Cd1 Mg1 O6 Sn2 (space group #146) was studied in DFT-HSE06, where its energy of formation equals -1.8 eV per atom.
CsSr2Nb3O10 (space group P4/mmm) was studied in DFT-r2SCAN, where its energy of formation equals -3.1 eV per atom.
Cs1 F2 O2 Ta1 (space group #123) (temperature: 300) was studied in self-consistent phonons (a learned potential corrected by r²SCAN, on DFT's structure as the potential relaxed it when warm), where its temperature from which it is stable by SCPH in a potential corrected to r2SCAN equals 1670 K.
vacancy-ordered double perovskite Rb2PdBr6 (space group Fm-3m) was studied in DFT-HSE06, where its calculated least direct gap equals 1.32 eV.
H3 Rb1 Si1 (space group #160) was studied in r²SCAN+rVV10, where its net moment equals 0.0 μB per atom.
CsCl-type ScPt was studied in r²SCAN, from the optical spectrum, where its plasma energy of the free electrons equals 7.44 eV.
Within the Bethe-Salpeter equation (on r²SCAN's bands), WSCl4 (space group I4) is found to have a binding energy of the lowest singlet exciton by the Bethe-Salpeter equation of 1.633 eV, a height of the first bright exciton above the lowest singlet of 853 meV, a total oscillator strength of the first bright exciton of 1.60 per nm³, a best-polarised oscillator strength of the first bright exciton of 2.4 per nm³ and a height of the lowest singlet exciton above the lowest triplet of 395.8 meV.
KSr3F6 (space group R-3m) was studied in rev-vdW-DF2, where its energy of formation equals -3.6 eV per atom.
Sb1 Se3 Tl3 (space group #198) was studied in r²SCAN+rVV10, where its density equals 7.65 g/cm³, its energy above competing phases equals -12 meV/atom and its cohesive energy equals 2.99 eV/atom.
In experiments on Bi2Se3 (R-3m), the density is 7.27 g/cm³ (solid at its melting point). Bi2Se3 (space group Imm2) was studied in rev-vdW-DF2, where its density equals 7.13 g/cm³.
Experimentally, In1 Sc3 (hexagonal, P63/mmc) has a density of 4.38 g/cm³. Within DFT-PBE, In1 Sc3 (space group #225) is found to have a density of 4.45 g/cm³, an energy above competing phases of 128 meV/atom, a cohesive energy of 3.84 eV/atom and a states at Fermi level of 1.60 per eV per atom.
Within r²SCAN+rVV10, BaBe2Cl6 (space group C2) is found to have a net moment of 0.0 μB per atom.
Within r²SCAN+rVV10, BaLaSb (space group I4/mmm) (remark: the magnetic order is undecided) is found to have a largest atomic moment of 0.37 μB, a magnetisation of 0.08 T, a size of the spin polarisation at Fermi level of 38 % and a lead of parallel spins over the best other order of 1 meV per magnetic atom.
Within r²SCAN+rVV10, SnSeS (space group P-3m1) (temperature: 300) is found to have a lattice thermal conductivity in r2SCAN with dispersion forces at 300 K in the best direction of 11.5 W/(m K), a mean lattice thermal conductivity with one isotope of each element at 300 K by the Boltzmann equation in r2SCAN of 8.10 W/(m K), a share of the heat-carrying phonons' scattering that is by four-phonon collisions at 300 K by the Boltzmann equation in r2SCAN of 4 % and a free path beyond which half of the heat is carried at 300 K by the Boltzmann equation in r2SCAN of 43.2 nm.
Within DFT-PBEsol, H4 P1 Pd7 V3 (space group #47) is found to have an energy of formation of -0.2 eV per atom.
Within DD-r²SCANH with spin-orbit coupling, Pd1 Rb2 Se2 (space group #71) is found to have an excess of the least direct gap over the band gap by DD-r2SCANH of 0.59 eV.
Within r²SCAN+D4, Bi1 P1 S4 (space group #2) (remark: without LO-TO splitting) is found to have a top optical phonon of 580 cm⁻¹.
Within r²SCAN, from the Fermi surface, W2Os2Al11 (space group P-1) is found to have a mean plasma frequency of 1.71 eV.
Within r²SCAN+rVV10, alpha-GaGeTe is found to have a hole mass in the heaviest direction of 0.76 mₑ, a holes' distance to the next band at their edge of 0.79 eV, an electrons' least distance to the next band, among the states near their edge of 0.57 eV, a holes' least distance to the next band, among the states near their edge of 0.69 eV and a greatest mass of either carrier in any direction of 0.76 mₑ.
Cs1 Ni2 Se3 (space group #166) was studied in r²SCAN+rVV10, where its volume equals 25 Å³ per atom.
Na1 S2 Sb1 (space group #166) was studied in DFT-PBEsol (remark: without LO-TO splitting), where its top optical phonon equals 253 cm⁻¹.
Al1 Pt4 Zn3 (space group #139) was studied in DFT-r2SCAN, where its density equals 14.69 g/cm³, its energy above competing phases equals 11 meV/atom, its cohesive energy equals 4.59 eV/atom and its states at Fermi level equals 0.18 per eV per atom.
Cd5 I2 Te4 (space group #164) was studied in optB86b-vdW, where its density equals 5.52 g/cm³, its energy above competing phases equals 152 meV/atom and its states at Fermi level equals 0.35 per eV per atom.
Li1 Pd1 Tl1 Zr1 (space group #216) was studied in r²SCAN+rVV10, where its energy of formation equals -0.5 eV per atom.